DFT results

Q: What does r2SCAN+rVV10 give for an F atom (bonded to P; one of 5 alike) of intact adsorbed PF5 on α-cristobalite SiO2(101) with 4.9 single silanols per nm² (coverage 0.61 per nm²) (remark: at best metastable, as a reacted form is lower)?
A: The length of the F–P bond is 1.55 Å and the height h above the top non-H atom of the adsorbate-free slab is 3.2 Å.

Task: estimate the r2SCAN+rVV10 result for an F atom (bonded to P; one of 12 alike) of gaseous tetrakis(trifluorophosphine)platinum (Pt(PF3)4) (isolated molecule).
Answer: length of the F–P bond 1.56 Å